| Compound | Symmetry | Functional | Lowest G₀W₀-BSE excitation energy at Q = 0 [eV] | Calculated electron–hole binding energy counted in the optical gap E_opt [eV] |
|---|---|---|---|---|
| Ba3Si6O9N4 | P3 | G0W0 with the Bethe-Salpeter equation (from r²SCAN) | 6.46 | 0.93 |
| wolframite-type InNbO4 | - | G0W0 with the Bethe-Salpeter equation (from r²SCAN) | 4.55 | 0.63 |
| NaBi5Ta4O18 | No. 8 | G0W0 with the Bethe-Salpeter equation (from r²SCAN) | 4.43 | 0.31 |
| Cs2Ag2ZrTe4 | No. 21 | G0W0 with the Bethe-Salpeter equation (from r²SCAN) | 2.50 | 0.25 |